Calculated properties

| Formula | Space group | Case | Method | Remark | Energy difference ΔE with respect to the P-3m1 arrangement having 29% dissimilar-atom pairs [meV atom⁻¹] |
|---|---|---|---|---|---|
| Ge2Sc2Te5 | P-3m1 | P-3m1 order with 0% unlike pairs | PBE | doubtful: it includes the strain energy of another functional's geometry | 85.05 |
| Ge2Au2Te5 | P3m1, no. 156 | ordered, space group P3m1, 43% unlike pairs | PBE | doubtful: it includes the strain energy of another functional's geometry | 9.291 |
| Y2Ge2Te5 | P3m1, no. 156 | ordered, space group P3m1, 43% unlike pairs | rVV10 | - | 17.70 |